| Crystal | Symmetry | System | Theory | Remark | Result |
|---|---|---|---|---|---|
| Zr2BN(001) slab | No. 63 | 9.5 Å film | HSE12s | - | DOS within ~0.2 eV of EF 0.364 states/eV per atom |
| Ni5Fe2(11-20) slab | No. 166 | 6.1 Å film | PBEsol | - | DOS within ~0.2 eV of EF 1.295 states/eV per atom; near-EF spin polarization -76.48 %; largest on-site spin moment 2.986 Bohr magnetons |
| VMoWSe6 | No. 8 | - | r2SCAN+D3(BJ) | - | DOS within ~0.2 eV of EF 0.115 states/eV per atom; near-EF spin polarization -53.30 %; largest on-site spin moment 0.913 Bohr magnetons |
| Al2Pt2Ba(101) slab | No. 139 | 8.0 Å film | r2SCAN+D3(BJ)+SOC | doubtful | DOS within ~0.2 eV of EF 0.596 states/eV per atom |
| Be4B | No. 129 | - | rev-vdW-DF2 | - | DOS within ~0.2 eV of EF 0.089 states/eV per atom |
| PtNbGe(001) slab | No. 62 | 11.2 Å film | HSE06 | - | DOS within ~0.2 eV of EF 0.450 states/eV per atom |
| Nb2Hf2CN2(100) slab | No. 44 | 6.6 Å film | HSE03 | - | DOS within ~0.2 eV of EF 0.452 states/eV per atom |
| V3Ti2C4 | No. 12 | - | HISS | - | DOS within ~0.2 eV of EF 0.306 states/eV per atom |
| Sc2CoGa | Fm-3m | (110) surface, 6.8 Å film | PBEsol+SOC | not the ground state | DOS within ~0.2 eV of EF 0.923 states/eV per atom; largest on-site spin moment 0.915 Bohr magnetons; maximum absolute m_orb over all atomic sites 0.056 Bohr magnetons |
| NiSi | - | (001) film, about 8 Å thick, with Pt for the outermost Ni | r2SCAN | - | DOS within ~0.2 eV of EF 0.352 states/eV per atom |
| Nb5Ta4Ti | No. 123 | - | HSEsol+SOC | - | DOS within ~0.2 eV of EF 1.270 states/eV per atom |
| Rh4RuHf5 | - | (110)-oriented film, about 9 Å thick | vdW-DF2 | - | DOS within ~0.2 eV of EF 0.629 states/eV per atom |
| Al3PdSr(100) slab | No. 107 | 6.5 Å film | optB88-vdW | doubtful | DOS within ~0.2 eV of EF 0.503 states/eV per atom |
| InPtSr | - | (001)-oriented film, about 14 Å thick (on the ordered crystal's own axes) | SG4 | - | DOS within ~0.2 eV of EF 0.495 states/eV per atom |
| GdCrO4 | I41/amd | (110) surface, 10.1 Å film | PBEsol | doubtful: the average over energy may be far from the value at the Fermi level itself, and can even change the other way | DOS within ~0.2 eV of EF 0.599 states/eV per atom |
| AuMgSr2 | - | (110)-oriented film, about 8 Å thick (on the ordered crystal's own axes), with Ag for the outermost Au | LDA | doubtful | DOS within ~0.2 eV of EF 0.881 states/eV per atom |
| BiSc5(010) slab | No. 65 | 20.9 Å film | WC | - | DOS within ~0.2 eV of EF 1.962 states/eV per atom |
| FeCoPt2 | I4/mmm | (100) surface, 5.7 Å film | PBEsol | - | DOS within ~0.2 eV of EF 1.218 states/eV per atom; near-EF spin polarization -59.52 %; largest on-site spin moment 3.249 Bohr magnetons |
| MgScZr2 | - | (110) film, about 9 Å thick | HSE06 | - | DOS within ~0.2 eV of EF 1.058 states/eV per atom |
| RhZn8 | I4/mmm | (100) surface, 8.2 Å film | PBEsol | doubtful | DOS within ~0.2 eV of EF 0.326 states/eV per atom |
| CuNb2(100) slab | No. 140 | 12.5 Å film | HSE06 | - | DOS within ~0.2 eV of EF 0.744 states/eV per atom |
| Zn2Ag3Mg3(010) slab | No. 71 | 11.2 Å film | HSE06 | doubtful | DOS within ~0.2 eV of EF 0.222 states/eV per atom |
| Al8Rh2Fe | - | (001)-oriented film, about 11 Å thick (on the ordered crystal's own axes), with Si for the outermost Al | PBEsol | - | DOS within ~0.2 eV of EF 0.464 states/eV per atom; near-EF spin polarization -7.59 %; largest on-site spin moment 1.430 Bohr magnetons |
| Sc2SiS | - | (11-20)-oriented film, about 7 Å thick ({110} on the underlying cubic axes), with In for the outermost Sc | mTASK | doubtful | DOS within ~0.2 eV of EF 0.151 states/eV per atom |